Crystal; System; Functional; Mean Zr bond length inside a domain [Å]; Mean Zr bond length at the domain wall [Å]; Mean bond length lav of Zr at the top of the barrier to domain-wall motion [Å]
the 180° domain wall on (010) in polar orthorhombic (Pca21) ZrO2; with the tetragonal pattern reversed and the polar layers in register, which is locally Pbca, at -2% biaxial strain across the polar axis; r2SCAN+rVV10; 2.143; 2.141; 2.178